Calculated properties

MACE-MPA-0 (machine-learned potential) gives YInGe2O7 [C2, no. 5] a modulus of rigidity (Hill average) of 43.14 GPa, a Hill Young's modulus EH of 115.6 GPa, a highest phonon frequency at q = 0 for the cell used in the calculation of 833.8 cm^-1, a Poisson's ratio (Hill) of 0.340, a longitudinal sound speed in the polycrystalline material of 5.956 km s⁻¹ and a transverse sound velocity vt of the polycrystalline aggregate of 2.935 km s⁻¹.